Within PBEsol, HfMoGe (space group #62) (+1.5% uniaxial strain along [010], other dimensions held) (remark: without LO-TO splitting) is found to have a highest zone-center phonon of 304 cm⁻¹.
Within HISS, LaFe$_2$Si (space group #166) (remark: doubtful; without LO-TO splitting) is found to have a highest zone-center phonon of 326 cm⁻¹.
phosphorus(III) chloride (PCl$_3$) (space group #173) (at 0.5 GPa) was studied in HSE06+D3 (remark: without LO-TO splitting), where its highest zone-center phonon equals 516 cm⁻¹.
Within r²SCAN+D3(BJ)-ATM, Ag$_2$ScF$_5$ (space group #71) (remark: without LO-TO splitting) is found to have a highest zone-center phonon of 528 cm⁻¹.